Computed values

PBEsol gives orthorhombic TaMnNi3Rh3 [Amm2] a density of states N(E) averaged over approximately E_F ± 0.4 eV of 0.988 states/eV per atom, a degree of spin polarisation around E_F of 15.94 %, a largest single-site spin moment (m_max) of 3.250 μB and a mixing enthalpy with respect to P4/mmm TaMnRh6 and P4/mmm TaMnNi6 of 8.132 meV per atom.
r²SCAN+rVV10 predicts that a 2D slab of monoclinic Hf2ZrSn2S10 [Cm] (layer count 2) has a CBM depth below vacuum of 5.79 eV.
r²SCAN gives cubic stannic sulfide [Fm-3m] a density of states N(E) averaged over approximately E_F ± 0.4 eV of 0.793 states/eV per atom.
MACE-MPA-0 (machine-learned potential) predicts that neutral H in an interstitial position (H_{i}) in tetragonal MoNi8 [I4/mmm] (supercell of 27 atoms, under molybdenum-rich conditions) has an E_f of -0.14 eV.
rMGGAC gives a neutral Sb vacancy (site 3 of 3) in Al4AsSb3 [I-42m] (32-atom cell) (remark: doubtful) a net μ_spin per cell of 0.333 μB and a largest single-site spin moment (m_max) of 0.038 μB.
vdW-DF-cx predicts that CuInSn [R-3m] (remark: doubtful: it includes the strain energy of another functional's geometry) has a heat of formation of 0.04 eV per atom.
PBEsol predicts that tetragonal Ni8P [I4/mmm] has an elastic stiffness coefficient c13 of 200.4 GPa, an elastic stiffness coefficient c33 of 299.6 GPa, an elastic stiffness coefficient c44 of 119.8 GPa, a largest single-site spin moment (m_max) of 0.334 μB, a Poisson's ratio (Hill) of 0.347 and a polycrystalline P-wave velocity of 6.164 km/s.
r²SCAN+SOC predicts that the (11-20) facet of trigonal LiBaInCl6 [P312] (9.9 Å slab) has a valence band maximum below the vacuum level of 7.62 eV.
PET-OMAD-S (machine-learned potential) gives the (010) facet of orthorhombic ZrIrGa2 [Cmcm] (9.7 Å slab) a surface energy γ of 1.46 J/m^2.
rigid-ion Morse (force field) gives the (110) facet of monoclinic zirconium(IV) oxide [C2/m] (9.0 Å slab) a surface energy γ of 1.46 J/m^2. Measurements on ZrO2 (monoclinic, P21/c) find a mean surface energy of 3.4 J/m² (surface enthalpy, anhydrous surface, averaged over facets, calorimetry on nanoparticles).
MACE-MPA-0 (machine-learned potential) predicts that the neutral Cd vacancy (VCd) in monoclinic Rb2Cd2OSe2 [C2/m] (28-atom supercell, elemental reference states) has an E_f of 2.21 eV.
LDA gives the (100) facet of tetragonal BaAl2Ge2 [I4/mmm] (6.4 Å slab) (remark: doubtful: it includes the strain energy of another functional's geometry) a surface energy γ of 0.89 J/m^2.